Computed values

With r²SCAN, we obtain for NpOs2Si2 [I4/mmm] a heat of formation of -0.70 eV atom⁻¹.